Calculated properties

With HSE06//r2SCAN+rVV10, we obtain for a rearranged form of amorphous Si3N4 with NH2 and NH, after adsorbing 1.7 HCl per nm² (1.16 nm² cell) (remark: a rebuilt layer, which a real surface needn't reach; one patch of a glass that a learned potential made; the starting surface has a lower form) a CBM of the slab's upper half vs. vacuum of -0.76 eV.
With BEEF-vdW on rev-vdW-DF2 geometries, we obtain for an ordered monolayer of the thiol C11H22S (R-SH → RS* + ½ H2, R = undec-10-enyl) on bare Ir(111) surface (3.93 molecules per square nanometre, with 1 in the computational cell) (remark: not checked against measurements; a thicker slab probably binds a little more strongly) a grafting energy per molecule from the vapour onto the ungrafted surface (favourable when negative) of -2.02 eV.